Calculated properties

Formula & Space group & System & Theory & Remark & Result \\
\hline
amorphous In-Ga-Zn-O (In:Ga:Zn = 5:1:6) & - & Zn atom (bonded to 4 O; 3.27 Å from the defect) at interstitial H (charge -1; as a hydroxyl; nearest metals In at 2.7 Å, Zn at 2.7 Å, Ga at 2.8 Å, Zn at 2.8 Å and Zn at 3.3 Å) & r2SCAN & such values missed their lab check; a learned potential made the glass; it may ionize in a larger cell; metals trap two of the electrons, and in HSE06 such forms are almost never as stable as charge +1 & ⁶⁷Zn quadrupole coupling constant (C_Q) 23.2 MHz; electric field gradient asymmetry parameter 0.19 \\
4H-SiC & P63mc & Re on Si's site, 4H polytype, hexagonal (h) Si site, charge +1, 2 unpaired electrons & PBEsol & from a small supercell, whose images affect the defect strongly & on-site force constant of Re along the softest direction 28.3 eV/Å²; middle eigenvalue of the on-site force-constant matrix of Re 28.3 eV/Å²; on-site force constant of Re along the stiffest direction 28.6 eV/Å² \\
HCHO* → CH$_2$* + O* on Si-terminated HfSi(210) (b < c < a) & - & - & rev-vdW-DF2 & - & d$_{TS}$(C-O), breaking bond 2.11 Å; abs(ν$_{imag}$) at the TS, rigid slab 317 cm-1; net atomic Bader charges summed over the adsorbate in the transition state -1.58 e; zero-point energy contribution to the forward activation barrier -0.09 eV \\
α-cristobalite SiO$_2$(101) surface with 4.9 NH$_2$ groups per nm² & - & etch step (*O)3SiF + HF(g) → (*O)2SiF2 + *OH (HF breaking the Si-O back bond), cell area 1.63 nm² & r2SCAN+rVV10 & the surface is metastable, as it has a lower form; charges from the smooth valence density & net charge of the gas-derived atoms at the transition state from Bader analysis -0.11 e; net charge of the gas-derived atoms from Bader analysis of the adsorbed product state -0.16 e \\
rock salt Al0.75Sc0.25N with P on 4.17% of the anion sites & - & cell and ions relaxed to zero stress, single Al$_{36}$Sc$_{12}$P$_2$N$_{46}$ SQS cell & LDA & the same calculation in r2SCAN+rVV10 missed its lab check & total energy difference with respect to the wurtzite phase 137.4 meV per formula unit \\
Ag & Fm$\bar{3}$m, cubic & substitutional Bi on the Ag site at the 1/2⟨110⟩ edge dislocation, b = 1/2⟨110⟩, line direction ⟨112⟩, slip plane (111), defect spacing of 9.9 Å along the line & RPBE on PBEsol geometries & the same calculation in r2SCAN missed its lab check & segregation energy to the dislocation, sign chosen so that positive means attraction 0.30 eV \\
extra carbon atom in an interstitial position near the Al$_2$O$_3$/SiC(0001) boundary (4H polytype) & - & 0.7 Å into the amorphous Al2O3 from interface 1, the Si face, (0001), of 4H-SiC against Al2O3, bonded to 1 C + 3 Si at charge +2, bonded to 4 Si at charge -2 & r2SCAN & one site in one model; includes a wider rearrangement of the stack; the defect moves or rebonds away from this site; not converged with the cell's size; its depth differs with its charge; the same calculation in HSE06 missed its lab check & spacing of the (q/q−1) and (q+1/q) charge transition levels, U_eff = ε(q/q−1) − ε(q+1/q), at q = 0 0.75 eV \\
Al$_{0.25}$Ga$_{0.75}$N/Si$_3$N$_4$ heterostructure formed on the polar surfaces of Al$_{0.25}$Ga$_{0.75}$N & - & Ga dangling bond (backed by three N) (charge -1; 0.5 Å into the Al0.25Ga0.75N from the interface at the metal face (0001) of Al0.25Ga0.75N; nearest its centre are Ga at 0.0 Å, N at 2.0 Å and N at 2.0 Å) in a stack & PBEsol on HSE06 geometries & atoms' shifts narrowly missed their lab check; one small model of the interface; the defect has rebonded away from its first site & defect-induced Ga 2p core-level binding-energy shift without final-state effects, for an individual atom 0.0 Å from the defect centre -0.26 eV; initial-state ΔBE(N 1s) due to the defect (avg. of 2 atoms, lower ΔBE of 2 site types 2.0 Å from defect center) -0.37 eV; defect-induced initial-state N 1s binding-energy shift for one atom 2.0 Å from the defect center (higher-valued of 2 site types at that distance) -0.25 eV; defect-induced Si 2p core-level binding-energy shift without final-state effects, for an individual atom 2.5 Å from the defect centre -0.99 eV; defect-induced ΔE$_B$(Ga 2p) (initial state, one atom 3.1 Å from the defect center, lower of 2 distinct values there) -0.45 eV; defect-induced Ga 2p BE shift without final-state effects (mean of 2 atoms 3.1 Å from the defect center, higher signed value of the 2 site types there) -0.30 eV \\
zincblende Si$_{0.5}$Ge$_{0.5}$ & F$\bar{4}$3m, cubic & technetium on the silicon site, alloy with ordered site occupancies, energetically preferred defect structure taken separately for each charge & r2SCAN & not checked against measurements & triply degenerate eigenvalue of the elastic dipole tensor (q = +1, E$_F$ = E$_v$, > 0 for dilatation of the crystal) 2.5 eV \\
indium gallium oxide (amorphous, 1 In per 1 Ga) & - & O atom (bonded to 3 In and 1 Ga; to 1 In and 2 Ga without the defect; 2.32 Å from the defect) at an O vacancy (charge +2; the missing O was bonded to 1 In and 2 Ga; nearest metals Ga at 2.1 Å, In at 2.3 Å, Ga at 2.4 Å, Ga at 3.0 Å and In at 3.5 Å) & LAK on r2SCAN geometries & such values missed their lab check; a learned potential made the glass & ¹⁷O quadrupole coupling C_Q (eQV_zz/h) 3.57 MHz \\
gaseous RuEt(CO)2 & - & name: dicarbonyl(ethyl)ruthenium & binary-encounter-Bethe (BEB) theory on G0W0 levels//ωB97X-D3(BJ) & not checked against measurements & peak electron-impact total ionization cross section (TICS) 18.9 Å²; position of the maximum in the electron ionisation cross-section 79 eV \\
β-Si$_3$N$_4$(0001) surface with 6.0 NH$_2$ and 6.0 NH groups per nm² & - & N atom (in Cl5H5HfN3Si2; bonded to H, Si and Hf) of the adsorbed product of the step Hf-N-H* + Si2Cl6 → Hf-N-Si(SiCl3)Cl2* + HCl (earlier: HfCl4 binds at N-H and loses Cl as HCl, then NH3 replaces the grafted group's Cl with NH2, releasing HCl (three times); SiCl3 = trichlorosilyl), θ = 0.67 nm⁻² & r2SCAN ΔSCF on r2SCAN+rVV10 geometries & its lab check passed, but had no case like this; the product may have lower forms & BE(N 1s) relative to E$_{vac}$ of the surface prior to adsorption (single-line experimental calibration) 400.16 eV; N 1s chemical shift referenced to the substrate's own N 1s line -0.26 eV; initial-state component of the N 1s binding energy shift with respect to the substrate line -0.40 eV; N 1s XPS shift due to final-state effects, measured from the substrate's own peak 0.14 eV \\